Computed values

* intermetallic HfZr₃Pb₈ in Cm, No. 8: vdW-DF-cx (remark: doubtful: it includes the strain energy of another functional's geometry) mixing enthalpy with respect to Cmcm ZrPb₂ and Cmcm HfPb₂ 0.230 meV per atom